{"formula": "fluorinated bixbyite Y2O3(111) surface (9.3 F/nm²)", "case": "surface Y atom (bonded to 4 O and 2 F; 0.9 Å below the surface's top heavy atom)", "xc": "HSE06 ΔSCF on r2SCAN+rVV10 geometries", "remark": "its lab check passed, but had no case like this; one of several forms of this termination; its calibration, in a metal, may not carry over; less sure for a transition metal in a compound", "Y 3d5/2 ionization potential (IP, relative to vacuum, aligned to one experimental line) [eV]": 162.05}